Relaxed structures from a DFT study of the aqueous cleavage of the Ge-O bond of Ge(OH)3-OH by H3PO4; 3 further explicit waters

They can include metastable forms and fragments. Learned potentials proposed many of the starting structures.

An intermediate (1 Ge, 13 H, 11 O and 1 P atoms, singlet), relaxed in B3LYP-D4 in a continuum of water:
26
pbc="F F F"
O -1.57 -0.82 2.899
Ge -0.502 -0.52 1.425
O -0.818 -2.08 0.57
O 0.967 -0.326 2.457
O -1.411 0.927 0.802
O 1.421 0.565 -2.451
P 1.189 0.959 -0.976
O 0.088 2.079 -0.922
O 0.751 -0.204 -0.109
O 2.556 1.548 -0.54
O -1.957 -1.854 -1.924
O -0.533 -0.414 -3.676
O 2.902 1.481 1.965
H -2.497 -0.964 2.656
H -1.392 -2.642 1.116
H 0.725 -0.429 3.392
H -2.034 1.274 1.46
H 0.593 0.173 -2.969
H -0.628 1.826 -0.251
H -1.085 -0.928 -3.021
H -1.543 -1.921 -1.029
H -2.828 -1.459 -1.767
H 2.739 1.548 0.486
H -1.112 0.286 -4.016
H 3.758 1.092 2.205
H 2.218 0.804 2.218
